Computed values

Task: estimate the PBEsol result for Lu2SSe2 (space group Immm).
Answer: hole effective mass mh* harmonically averaged over directions 0.327 m0

Q: What does PBEsol give for NpCo2 (space group Fd-3m) (+0.75% biaxial strain in the (001) plane)?
A: The magnetization M is 0.00 μ_B/atom.

Q: What does TASK give for Ag2Ba2O2Te2Zn (space group I4/mmm)?
A: The hole effective mass mh* harmonically averaged over directions is 0.422 m0.

Task: estimate the r²SCAN result for Cl6MgNaSb (space group P312).
Answer: lowest zone-center optical phonon frequency (negative if imaginary) 35.62 cm-1